Computed values

cubic Mg1 N4 Sc3 (space group Pm3̄m, No. 221) by PBEsol → density 4.06 g/cm³, energy above competing phases 139 meV/atom, states at Fermi level 0.53 per eV per atom
Mg2OsTcO6 (space group R3) by r²SCAN → density 6.82 g/cm³, energy above competing phases 80 meV/atom, cohesive energy 5.43 eV/atom, states at Fermi level 0.25 per eV per atom
cubic barium aluminum niobate (Ba₂AlNbO₆) (space group Fm3̄m, No. 225) by r²SCAN → density 6.42 g/cm³, energy above competing phases 10 meV/atom, cohesive energy 6.34 eV/atom
Cu2S (space group P63/mmc) by HSE06+D3 → density 6.20 g/cm³, energy above competing phases 112 meV/atom; vs lab value: density 5.6 g/cm³ (hexagonal chalcocite, pycnometric)
hexagonal Os3 P1 Si2 Ti3 (space group P6̄2m, No. 189) by r2SCAN+rVV10 → density 10.49 g/cm³, cohesive energy 6.77 eV/atom, states at Fermi level 0.43 per eV per atom
cubic Nb6 Pb1 Si1 (space group F4₁32, No. 210) by r²SCAN → density 9.15 g/cm³, energy above competing phases 38 meV/atom, cohesive energy 5.97 eV/atom, states at Fermi level 1.11 per eV per atom
cubic Be1 F4 Ru1 Sn3 (space group P4̄3m, No. 215) by r2SCAN+rVV10 → density 6.03 g/cm³, cohesive energy 4.55 eV/atom
tetragonal Al4 Zn1 (space group I4/m, No. 87) by revTPSS → density 3.65 g/cm³, states at Fermi level 0.37 per eV per atom